Calculated properties

formula  symmetry  case  theory  remark  calculated energy band gap [eV]  measured
PbRhHf  Pnma  -  PBEsol  -  0.00  -
NaH3NBr  P2_1  -  r2SCAN  -  4.67  -
VWTe4  Cmm2  -  HSE06  -  0.00  -
Mo2Ta3Nb4  P-3m1  external pressure of 8 GPa  r2SCAN  -  0.00  -
NiRuTaSi3  R3m  -  PBEsol+DMFT  -  0.00  -
Au2ScYSi2  P3m1  external pressure of 4 GPa  LDA  -  0.00  -
Ag3AsS4  Pmn21  +4.5% shear strain between [100] and [010]  r²SCAN50  -  4.36  -
C5H4N2O3Te2  P-1  -  vdW-DF3-opt1  -  1.62  -
LiK2As  Cmcm  -  HSE06  -  1.26  -
Mn2Cl2BrI  Cm  spin spiral, turn angle 120°  optB86b-vdW+U  -  2.49  -
Sn3Sb4  P-43m  external pressure of 2 GPa  rSCAN  doubtful: the gap is so narrow that the bands may be crossed or inverted  0.02  -
RuV2  P-3m1  -  WC  -  0.00  -
Y3GaN4  C2/m  -  TPSSh  -  1.41  -
PtHf2ZrS8  P3m1  -  HSE06  -  1.39  -
cadmium oxide  Fm-3m  (110) biaxial strain, ε = +1%  LDA  -  0.00  unstrained CdO (rock-salt, Fm-3m): band gap 0.8 eV (298 K, indirect)
RhIrGe4  P4/mmm  -  r2SCAN  -  0.00  -